According to optB86b-vdW, the (111) face of L12 TiZn3 (film 4.5 angstroms in thickness) (remark: doubtful: it includes the strain energy of another functional's geometry) has a γ_surf of 1.44 J/m².
At the SevenNet-0 (machine-learned potential) level, the (100) surface of SrAg2Si2 (I4/mmm) (8.8 Å film) shows a γ_surf of 0.70 J/m².
According to PET-OMat-S (machine-learned potential), the (100) face of byströmite (magnesium antimonate) (film 9.4 angstroms in thickness) has a γ_surf of 1.15 J/m².
At the rigid-ion Morse (force field) level, the (11-20) face of MnZnO2 (P-6m2) (film 7.1 angstroms in thickness) (remark: not the ground state) shows a γ_surf of 0.98 J/m².
According to MACE-MPA-0 (machine-learned potential), the (010) face of tantalum pentoxide (Ta2O5) (Pmmn) (film 6.6 angstroms in thickness) (remark: doubtful) has a γ_surf of 0.70 J/m².
At the SevenNet-0 (machine-learned potential) level, the (100) surface of OsSb2 (Pnnm) (14.9 Å film) shows a γ_surf of 1.60 J/m².
At the GGA-PBEsol level, the (110) face of CoNiCu (I4mm) (film 5.3 angstroms in thickness) (remark: doubtful: it includes the strain energy of another functional's geometry) shows a γ_surf of 2.77 J/m².
At the GGA-PBE level, the (001) surface of InTe (Fm-3m) (9.4 Å film) shows a γ_surf of 0.19 J/m².
At the r²SCAN level, the (001) face of fcc silver (film 16.0 angstroms in thickness) (remark: doubtful: it includes the strain energy of another functional's geometry) shows a γ_surf of 0.96 J/m². When Ag (Fm-3m) is measured, the mean surface energy is 1.14 J/m² (crystal-vapour).
According to GGA-PBE, the (110) surface of YVSi2 (Pmc21) (9.2 Å film) has a γ_surf of 1.06 J/m².
At the MACE-MPA-0 (machine-learned potential) level, the (110) surface of Ni2MnIn (Fm-3m) (4.3 Å film) shows a γ_surf of 1.18 J/m².
At the optB88-vdW level, the (11-20) face of CdPbSeTe (P3m1) (film 6.9 angstroms in thickness) (remark: doubtful: it includes the strain energy of another functional's geometry) shows a γ_surf of 0.26 J/m².